First-principles data

Calculations on a neutral P interstitial in InP3 in R-3m (32-atom cell) with PBE+D3(BJ) yield a density of states N(E) averaged over approximately EF ± 0.4 eV of 0.125 states/eV per atom.
Calculations on a sheet of ordered SnS1.5Se0.5 in Cm (1 monolayer) with PBE+D3(BJ) yield a hole effective mass mh* harmonically averaged over directions of 0.468 m0.
Calculations on the (010) surface of Ge2N2O in Cmc21 (11.6 Å film) with PBE0@PBE yield a calculated E_gap of 3.8 eV.
With DFT-PBE, we obtain for a (010)-oriented C1 N1 Ti2 surface in C2/m (6.0 Å thick layer) a WF of 3.3 eV.
With hybrid DFT (HSE06), we obtain for VNi3Te8 in C2/m a calculated E_gap of 0.0 eV.
Calculations on ordered AlSb0.75As0.25 in P-43m with DFT-PBEsol yield a cell parameter a of 6.047 Å.
Calculations on a (11-20)-oriented Co1 Ru1 surface in R-3m (6.4 Å thick layer) with DFT (r2SCAN) (remark: doubtful: it includes the strain energy of another functional's geometry) yield an E_surf of 2.5 J/m^2.
With DFT-PBEsol, we obtain for a (010)-oriented As1 Ga4 P2 Sb1 surface in Cm (6.0 Å thick layer) an E_surf of 0.7 J/m^2.
Calculations on a neutral O vacancy (site 2 of 2) in MgTa2O6 in P42/mnm (36-atom cell, from the pure elements) with SevenNet-0 (machine-learned potential) yield a formation energy E_f of 5.8 eV.
With r²SCAN+D3(BJ), we obtain for F substituting for O in AlOCl in Pmmn (1 in 8) a cell parameter a of 3.166 Å, a unit-cell edge length b of 3.519 Å, a cell parameter along the c axis of 8.121 Å, a doped-site bond distance d_avg, averaged over the 4 nearest neighbours of 2.226 Å and an atomic volume change ΔΩ/Ω0 of 3.164 %.
Calculations on a (010)-oriented ordered In0.5Ga0.5N surface in Pmc21 (5.8 Å thick layer) with PW91 (remark: doubtful: it includes the strain energy of another functional's geometry) yield an E_surf of 1.4 J/m^2.
Calculations on Cd4Zn2Se3Te3 in Cm with DFT-PBE yield a formation energy from the elements of -0.5 eV atom⁻¹.